Task: estimate the PBE result for NaLi2CuMoSe4 (space group P-42m) (remark: not the ground state).
Answer: formation energy -0.65 eV/atom

Task: estimate the optB88-vdW result for Ta2Nb3N5 (space group R-3m) (remark: doubtful: it includes the strain energy of another functional's geometry).
Answer: formation energy -1.22 eV/atom

Q: What does PBE+U give for BaGdGe (space group Pnma)?
A: The formation energy is -0.53 eV/atom.

Task: estimate the PBE result for LaYSc2O6 (space group P-3m1).
Answer: formation energy -3.51 eV/atom

Q: What does SevenNet-l3i5 (machine-learned potential) give for RuIrCuNi (space group P4mm)?
A: The formation energy is 0.09 eV/atom.

Task: estimate the PBE result for RbLaBi (space group I4/mmm).
Answer: formation energy -0.55 eV/atom

Q: What does r²SCAN+SOC give for Sb3B5N8 (space group P3m1) (remark: doubtful: it includes the strain energy of another functional's geometry)?
A: The formation energy is 0.16 eV/atom.

Q: What does PBEsol give for YCo4B (space group P6/mmm) (magnetic ordering: ferromagnetic)?
A: The formation energy is -0.33 eV/atom.

Q: What does PBE give for Sc4InN5 (space group C2/m)?
A: The formation energy is -1.44 eV/atom.

Task: estimate the PBEsol result for BaMgSeTe (space group R3m).
Answer: formation energy -1.39 eV/atom

Task: estimate the LDA result for Cs2ZnS2 (space group Ibam).
Answer: formation energy -1.20 eV/atom

Q: What does PBE give for InAlN2 (space group Cm) (remark: doubtful: it includes the strain energy of another functional's geometry)?
A: The formation energy is -0.58 eV/atom.

Task: estimate the PBEsol result for CaCd2AsBi (space group P3m1).
Answer: formation energy -0.43 eV/atom

Task: estimate the PBE result for LiCuI2 (space group Pmn21) (remark: doubtful: it includes the strain energy of another functional's geometry).
Answer: formation energy -0.77 eV/atom

In experiments on GaSe (phase not stated), the formation enthalpy is -0.759 eV/atom (298 K, combustion calorimetry).
Q: What does PBE+D3(BJ) give for GaSe (space group Fm-3m)?
A: The formation energy is -0.41 eV/atom.

Task: estimate the PBEsol result for FeCo2Ni4Ag (space group Pmm2).
Answer: formation energy 0.12 eV/atom

Q: What does PBEsol give for Ba2ZrPbO6 (space group P4/mmm)?
A: The formation energy is -2.58 eV/atom.

Q: What does vdW-DF2 give for CdSnO2 (space group P4mm)?
A: The formation energy is -1.28 eV/atom.

Q: What does LDA give for Cs2PdBr3Cl (space group Amm2) (remark: doubtful: it includes the strain energy of another functional's geometry)?
A: The formation energy is -1.48 eV/atom.

Q: What does PBEsol give for CoPt2Cu (space group R3m)?
A: The formation energy is 0.01 eV/atom.

When AlAs (F-43m) is measured, the formation enthalpy is -120 kJ/mol.
Task: estimate the rSCAN result for AlAs.
Answer: formation energy -0.65 eV/atom

Task: estimate the MACE-MPA-0 (machine-learned potential) result for Al3In5O12 (space group P1).
Answer: formation energy -2.19 eV/atom

Task: estimate the PBEsol result for ZrNbZn2 (space group Amm2) (remark: doubtful: it includes the strain energy of another functional's geometry).
Answer: formation energy -0.03 eV/atom

Q: What does SevenNet-l3i5 (machine-learned potential) give for V4AlTe8 (space group F-43m)?
A: The formation energy is -0.40 eV/atom.

Task: estimate the PBEsol result for Sc5AlN6 (space group C2/m) (remark: doubtful: it includes the strain energy of another functional's geometry).
Answer: formation energy -1.90 eV/atom

Task: estimate the PBEsol result for BaPd2As2 (space group C2/m) (remark: doubtful: it includes the strain energy of another functional's geometry).
Answer: formation energy -0.75 eV/atom

Task: estimate the r²SCAN result for TiNbGe2Si2 (space group C2) (remark: doubtful: it includes the strain energy of another functional's geometry).
Answer: formation energy -0.41 eV/atom

Task: estimate the PBE result for MgZnO2 (space group P-6m2).
Answer: formation energy -2.09 eV/atom

Q: What does r²SCAN+rVV10 give for RhAg3Sn4 (space group P2/m) (remark: doubtful: it includes the strain energy of another functional's geometry)?
A: The formation energy is -0.08 eV/atom.

Q: What does PBE give for V4N (space group Pm-3m) (remark: doubtful: it includes the strain energy of another functional's geometry)?
A: The formation energy is -0.49 eV/atom.

Q: What does MACE-MPA-0 (machine-learned potential) give for Au2CdInSn (space group P-6m2)?
A: The formation energy is -0.19 eV/atom.

Q: What does LDA give for KBiTi2O6 (space group Fm-3m)?
A: The formation energy is -2.69 eV/atom.